Simulation summary

We ran HSE06 on near-interfacial V_O in an amorphous Al2O3/InGaZnO4 bilayer, both layers amorphous (1.6 Å into the a-InGaZnO4 from interface 2) (remark: one site in one model; shallow levels aren't counted; includes a wider rearrangement of the stack; a lower structure may be missing) and found that its stable charge state q for any EF in the a-InGaZnO4 gap is 2 e. We ran HSE06 on near-interfacial V_O in an amorphous SiO2/InGaZnO4 bilayer, both layers amorphous (6.4 Å into the a-InGaZnO4 from interface 1) (remark: one site in one model; shallow levels aren't counted; a nearby site is lower; a lower state of another sort isn't counted; a lower structure may be missing) and found that its stable charge state q for any EF in the a-InGaZnO4 gap is 2 e. When an O vacancy near the interface of amorphous HfO2 on amorphous InGaZnO4 (1.8 Å into the amorphous HfO2 from interface 2, at a site bonded to 3 Hf) is calculated with TASK (remark: one site in one model; shallow levels aren't counted; the defect moves or rebonds away from this site; a lower structure may be missing), the stable charge state q for any EF in the a-InGaZnO4 gap is 2 e.